DFT results

Crystal & Space group & Case & Method & Remark & Result & measured \\
\hline
ZrMoN$_{2}$ & P-3m1, #164 & - & PET-OMAD-S (machine-learned potential) & - & K$_{0}$ 282 GPa & - \\
yttrium tantalate & Pbcn, #60 & - & MACE-MPA-0 (machine-learned potential) & - & lowest optical phonon frequency at Γ (imaginary shown as negative) 53.95 cm-1 & - \\
cubic LAO & - & +3% strain along the [110] axis, no transverse cell relaxation & PBE+D3 & - & effective mass of electrons 0.56 m_e & - \\
HfZrSnSe6 & P3m1 & - & rSCAN & doubtful: it includes the strain energy of another functional's geometry & formation energy per atom -1.18 eV/atom & - \\
In$_{3}$N$_{2}$P & P3m1, #156 & - & PBEsol & - & formation energy per atom 0.06 eV/atom & - \\
lithium hydrogen sulfide & Ama2, #40 & - & MS2 & doubtful: it includes the strain energy of another functional's geometry & formation energy per atom -0.86 eV/atom & LiHS (phase not stated): formation enthalpy -254.4 kJ/mol \\
cubic germanium monotelluride & - & - & PBEsol & - & crystallographic density D$_{x}$ 6.465 g cm⁻³; mean distance to the closest neighbouring atom 2.952 Å; unit-cell parameter a 5.903 Å; average Ge-site bond length (6 nearest neighbors) 2.952 Å & density 6.14 g/cm³ (halite), a = 6.02 Å (cubic) \\
TmNi4C4 & P42/n & - & PBE & - & atomic volume 10.2 A^3/atom & - \\
MnCoSb2As2 & Pm & - & MACE-MPA-0 (machine-learned potential) & without LO-TO splitting & top zone-centre optical mode 254 cm-1 & - \\
CoNiSn & P3m1, #156 & - & PET-OMat-S (machine-learned potential) & - & modulus of rigidity (Hill average) 30.18 GPa; Young's modulus E in the Hill approximation 84.75 GPa; elastic stiffness coefficient c$_{11}$ 236.9 GPa; elastic stiffness coefficient c$_{12}$ 142.8 GPa; elastic stiffness coefficient c$_{13}$ 69.31 GPa; elastic stiffness coefficient c$_{33}$ 288.6 GPa & - \\
CdSnBr$_{6}$ & - & two-dimensional (2D) nanosheet, in the ZnSnBr$_{6}$ lattice & LDA+U & - & hole effective mass (harmonic mean over directions) 0.918 m_e & - \\
Nb$_{3}$MoO$_{8}$ & Cmmm, #65 & - & r2SCAN & - & total magnetic moment per atom 0.22 Bohr magnetons per atom & - \\